Tm3Eu2Pt3 [P63/mcm]
functional: PBE+U
formation energy from the elements: -0.85 eV per atom

Ni4PtSi3 [R3]
functional: DFT-PBE
formation energy from the elements: -0.44 eV per atom